Calculated properties

Task: estimate the DFT (LDA) result for P42/nmc tetragonal HfO2, Mg on 9.38% of cation sites, compensating O vacancies on 4.69% of O sites (0 GPa, Hf29Mg3O61 quasirandom supercell, single configuration) (remark: not checked against measurements; the tetragonal cell is distorted, and is tetragonal only on average; nearer to cubic than to tetragonal).
Answer: smallest of the three pseudocubic lattice parameters 5.017 Å, intermediate pseudo-cubic cell parameter 5.024 Å and pseudocubic long-axis length 5.035 Å

Task: estimate the r2SCAN+rVV10 result for the reaction O-H* + O-AlMeCl* → (O)2AlCl* + CH4 (later ligand exchange; following O-H* + AlMe2Cl → O-AlMeCl* + CH4; the grafted Al is bonded to one O and two OH of the surface) on hydroxylated α-Al2O3 substrate, (0001) face, bridging OH site density 15.3 nm⁻² (1.37 nm² supercell).
Answer: ΔZPE‡ -0.12 eV and ZPE correction to the reaction energy, with separated products as the final state -0.05 eV

When WSi2 (I4/mmm) is measured, the work function is 4.62 eV.
Q: What does r2SCAN+rVV10//rev-vdW-DF2 give for the (103) surface of WSi2 (space group I4/mmm) (axes: 3.2 × 3.2 × 7.9 Å) (remark: not checked against measurements)?
A: The electron work function is 4.62 eV.

Q: What does scalar-relativistic r2SCAN give for an isolated V⁰–V⁰ atom pair (best candidate found for the electronic ground state)?
A: The energy of the HOMO with the atoms 1.1 Å apart is -2.62 eV, the energy of the HOMO with the atoms 1.2 Å apart is -2.13 eV, the energy of the HOMO with the atoms 1.3 Å apart is -3.18 eV, the energy of the HOMO with the atoms 1.4 Å apart is -3.37 eV, the energy of the HOMO with the atoms 1.5 Å apart is -3.25 eV and the energy of the HOMO with the atoms 1.6 Å apart is -3.21 eV.

Q: What does ωB97X-D3(BJ) give for gaseous SnH3(NHtBu)⁺ (doublet, cation of: (tert-butylamido)trihydridotin)?
A: The ZPE is 4.320 eV.

Q: What does hybrid DFT (HSE06) give for Pt on Si's site next to interstitial C in diamond cubic Si (space group Fd-3m) (charge +1, spin 1/2, about Cs symmetry, nucleus: Si with 1 C at 1.81 Å and 3 Si at 2.34 to 2.39 Å, 1.81 Å from the atom with the most spin)?
A: The local spin population from Voronoi analysis is 0.011 electrons, the atomic s spin population ρ_s (PAW sphere) is -0.004 electrons, the p-projected spin magnetization within the atom's PAW sphere is -0.010 electrons and the atomic d spin population ρ_d (PAW sphere) is 0.011 electrons.

Q: What does ωB97M-V//ωB97X-D3(BJ) give for the gas-phase dissociative electron attachment e⁻ + APTES → CH3CH2OSi(CH2CH2CH2)(OCH2CH3)2⁻ (rearranged) + NH2 (parent molecule: (3-aminopropyl)triethoxysilane) (remark: not checked against measurements)?
A: The minimum energy thermochemically required for the reaction at 0 K is 2.35 eV.

Q: What does DFT (r2SCAN) give for a Zn atom (bonded to 4 O; 3.31 Å from the defect) at an O vacancy holding two H (charge 0; as two H on metals; the missing O was bonded to 3 In and 1 Ga; nearest metals Ga at 1.9 Å, In at 2.3 Å, In at 2.6 Å, In at 2.6 Å and Ga at 3.3 Å) in amorphous multicomponent oxide with In, Ga and Zn cations in a mole ratio of 2:1:2 (remark: not checked against measurements; a learned potential made the glass; with the core hole its sign may differ)?
A: The Zn 1s binding energy shift in the initial-state approximation, relative to the Zn mean in the pristine film is -0.13 eV and the initial-state chemical shift of the Zn 1s XPS binding energy from the same atom's defect-free value is -0.38 eV.

Task: estimate the r2SCAN+rVV10 result for the reaction BH2* → BH* + H* (decomposition of an adsorbed fragment; the group's H moves to a surface Ge atom that is three or more bonds from its site, and its B atom bonds to a surface Ge atom that is bonded to its site) at the two atoms of one dimer (Ge-BH2 and Ge-H) on otherwise clean Ge(001)-2×1, strained by +1.5% in its plane (2.64 nm² cell) (remark: this method missed its lab check on barriers; the surface rearranged as it relaxed).
Answer: activation barrier 1.72 eV and reverse reaction barrier 1.22 eV

Task: estimate the ωB97M-V//ωB97X-D3(BJ) result for gaseous SiMe2(SH) (name: dimethyl(sulfanyl)silicon).
Answer: contribution of silicon 3p atomic orbitals to the molecular orbital holding the excess electron in the relaxed anion 57 %, contribution of silicon 3s atomic orbitals to the molecular orbital holding the excess electron in the relaxed anion 21 %, contribution of hydrogen 1s atomic orbitals to the molecular orbital holding the excess electron in the relaxed anion 9 %, contribution of carbon 2p atomic orbitals to the molecular orbital holding the excess electron in the relaxed anion 5 % and r.m.s. radius of the attached electron's orbital in the geometry-optimised anion 1.9 Å

Task: estimate the scalar-relativistic LDA result for a single gas-phase pair of neutral Sc and Ta atoms (energies in the center-of-mass system, classical scattering by the repulsive branch of the lowest state identified) (remark: not checked against measurements).
Answer: MTCS at 100 eV 4.03 Å², MTCS at 300 eV 2.58 Å², MTCS at 1000 eV 1.45 Å² and MTCS at 3000 eV 0.768 Å²

Task: estimate the CCSD(T)//PBE0-D3(BJ) result for the gas-phase reaction NiF → Ni + F (remark: a ground state's spin is unsure; a large T1 diagnostic; the program warned about an electronic state).
Answer: bond dissociation enthalpy at 298 K 391.0 kJ/mol

Q: What does binary-encounter-Bethe (BEB) theory on Hartree-Fock orbitals with an ωB97M-V threshold give for gaseous IrBr(CO) (name: bromo(carbonyl)iridium) (remark: not checked against measurements; Hartree-Fock's electronic state may differ from DFT's)?
A: The σ_ion (total, electron impact, 70 eV) is 12.0 Å², the σ_ion (total, electron impact, 100 eV) is 11.7 Å², the σ_ion (total, electron impact, 200 eV) is 9.36 Å², the σ_ion (total, electron impact, 500 eV) is 5.57 Å² and the σ_ion (total, electron impact, 1000 eV) is 3.40 Å².

Q: What does r2SCAN with semicore states give for an O atom (bonded to 3 In at 2.08 to 2.18 Å) in amorphous-phase In2O3 (quenched structure 2, no defects) (remark: such values missed their lab check; a learned potential made the glass)?
A: The electric quadrupole coupling constant C_Q of the O-17 nucleus is 2.94 MHz.

Task: estimate the r2SCAN-D4//ωB97X-D3(BJ) result for the CrI + I channel of gas-phase CrI2 dissociation (remark: not checked against measurements).
Answer: D_0 2.54 eV

Q: What does scalar-relativistic CCSD(T) give for a single gas-phase pair of neutral Kr and Te atoms (most stable electronic state found, E = 0 for the dissociated atoms) (remark: not checked against measurements)?
A: The pair potential V(r) at r = 2.6 Å is 1.177 eV, the pair potential V(r) at r = 2.8 Å is 0.762 eV, the pair potential V(r) at r = 3 Å is 0.395 eV, the pair potential V(r) at r = 3.25 Å is 0.160 eV, the pair potential V(r) at r = 3.5 Å is 0.053 eV and the pair potential V(r) at r = 3.75 Å is 0.007 eV.